- Au(001)/tetragonal zirconia-type ZrO2(101): r²SCAN+rVV10 metal–substrate distance 2.08 Å
- Pt3Ca2O8 [R-3m, #166]: DD-RSH-CAM with spin-orbit coupling calculated DD-RSH-CAM minimum direct gap minus fundamental gap 0.16 eV
- P63/mmc Ti2AlC(0001)/P2/c YTaO4(010) interface: r²SCAN+rVV10 with HSE06 band edges (remark: this method failed a lab check: a barrier's change between two metals on one substrate) electron Schottky barrier 1.03 eV, hole Schottky barrier 4.60 eV
- Sr3Pt deposited on amorphous Al2O3: DFT (r2SCAN) (remark: a learned potential made the glass; this method failed a lab check: effective work function on HfO₂) EWF 3.15 eV